{"formula": "CH₃N(C)CHCO(a) → CH₃N(C)CH(a) + CO(a) on the cobalt (0001) surface", "xc": "rev-vdW-DF2", "remark": "this method missed its lab check", "transition-state energy relative to the adsorbed reactant [eV]": 0.65}
{"formula": "CuCl(110)", "case": "reaction Cu(N2H4)* + Cl* → Cu vacancy + CuCl(N2H4)(g) at a top Cu atom (originally bonded to 3 Cl), 1.60 nm² cell", "xc": "ωB97M-V//r²SCAN+rVV10", "remark": "not checked against measurements; the whole slab distorted, so it may not be the real surface", "desorption energy of the volatile etch product [eV]": 1.87}
{"formula": "gas-phase reaction SiH₃N(CH₃)₂ + (CH₃)₃CNH₂ → SiH₃NHC(CH₃)₃ + HN(CH₃)₂", "xc": "PW6B95-D3(BJ)//ωB97X-D3(BJ)", "enthalpy of reaction at 298 K [kJ mol⁻¹]": 0.3}
{"formula": "MoSi2", "sg": "I4/mmm", "case": "cleavage through a sheet of Hf on Mo sites in the (001) plane, C11b structure, 2.44 Hf per nm² or 1 per 4 primitive cells of the plane, neutral cell, cut between atomic planes 1.33 Å apart, with Si outermost on both sides", "xc": "DFT (r2SCAN)", "remark": "not checked against measurements", "change in work of separation per Hf solute atom vs. the undoped crystal, without surface relaxation [eV]": -0.70, "peak tensile stress in unrelaxed cleavage [GPa]": 33.7, "relative change in peak traction with respect to the pure crystal [%]": -4.8}